{"formula": "cubic TiN (100)/hexagonal Mo₂GaC (0001)", "xc": "r²SCAN+rVV10", "work of separation [J/m²]": 2.94, "shortest distance across [Å]": 2.24, "contact potential [eV]": -1.90}
{"formula": "body-centered cubic W (111)/tetragonal PdHg (110)", "xc": "r²SCAN+rVV10", "work of separation [J/m²]": 3.22, "shortest distance across [Å]": 2.70, "contact potential [eV]": -0.214}